Within transition-state theory on r2SCAN+rVV10 (no better than guessing on published processes), the initial uptake of isopropoxodimethylaluminium with no inhibitor on Ru(0001) capped with a disordered RuO$_{2}$ layer bearing 3.8 OH/nm² (ruthenium native-oxide model) vs. amorphous SiO$_{2}$ with 4.1 OH/nm² (p$_{precursor}$ = 10 Pa) (remark: this method missed its lab check on sticking probabilities; first steps on ideal surfaces, not a film's selectivity; one patch of a glass that a learned potential made; the reference surface relaxed to a lower form; the slab has a lower form; this approach missed its lab check on selectivity; uptake on SiO2 may be too high; uptake on oxidised Ru may be too high) is found to have a log10(rate on oxidised Ru / rate on SiO$_{2}$) at 150 °C of 0.0, a log10(rate on oxidised Ru / rate on SiO$_{2}$) at 250 °C of 0.0 and a log10(rate on oxidised Ru / rate on SiO$_{2}$) at 350 °C of 0.0.